| compound | symmetry | case | functional | result |
|---|---|---|---|---|
| LaHBrI | R3m, rhombohedral | at 0.5 GPa | r²SCAN | calculated band gap 3.72 eV |
| Ca3ZnO4 | Cmmm, orthorhombic | -2.4% uniaxial strain along [001], other dimensions held | HSE06+BSE | refractive index at λ = 589 nm from the Bethe–Salpeter equation 2.088 |
| Sc2InN3 | I4/mmm, tetragonal | +2.25% biaxial strain in the (001) plane | r²SCAN | strain perpendicular to the (001) plane -1.599 % |
| AuBO2 | C2/c, monoclinic | - | r²SCAN+D3(BJ) | formation energy from the elements -1.39 eV per atom |
| YSc2GaN4 | Pm, monoclinic | - | HSE06 | calculated band gap 2.83 eV |
| hexagonal MoP | - | +2.4% uniaxial strain along [1-100] | r²SCAN | average transverse strain -0.553 % |
| Pb2Sn2S3Se | Cm, monoclinic | - | PBEsol | formation energy from the elements -0.50 eV per atom |
| ordered ZnSe0.25Te0.75 | I-42m, tetragonal | - | HSE06 | calculated E_g (direct) 2.087 eV; reciprocal of the direction-averaged inverse hole effective mass 0.247 mₑ |